Computed values

| Crystal | Symmetry | Case | Functional | Remark | Highest phonon wavenumber at q = 0 (without LO–TO splitting) [cm^-1] |
|---|---|---|---|---|---|
| tetragonal intermetallic WRu2Ir | P4/mmm | - | SevenNet-0 (machine-learned potential) | without LO-TO splitting | 134 |
| cubic intermetallic TaRuRhGa | F-43m | - | LDA | without LO-TO splitting | 192 |
| monoclinic CuHg2GaTe3S | Cm | +1.2% biaxial strain parallel to (001) | GGA-PBEsol | without LO-TO splitting | 282 |
| Pd2Cu2InSn | I4mm | - | HISS | without LO-TO splitting | 196 |
| Ba4SSe3 | Pmmm | - | GGA-PBEsol | without LO-TO splitting | 181 |
| MgHg4Se2Te3 | R3m | - | GAM | without LO-TO splitting | 233 |
| trigonal Hf2ZrS3Se3 | P3m1 | at a pressure of 1 GPa | MACE-MPA-0+D3(BJ) (machine-learned potential) | without LO-TO splitting | 323 |
| TaIr2Cu | I4/mmm | -0.8% biaxial strain in the (001) plane | PET-MAD-S 1.6 (machine-learned potential) | without LO-TO splitting | 185 |
| rhombohedral intermetallic SrAu2Sn | R-3m | - | GGA-PBEsol | without LO-TO splitting | 140 |
| AlAsO4 | I41md | - | GGA-PBEsol | without LO-TO splitting | 834 |
| trigonal SrLaAg2Sb2 (strontium lanthanum silver antimonide) | P-3m1 | in the unit cell of SrLaPd2Sb2 | r²SCAN | without LO-TO splitting | 199 |
| monoclinic intermetallic TiNb5 | C2/m | - | PET-OMat-S (machine-learned potential) | without LO-TO splitting | 189 |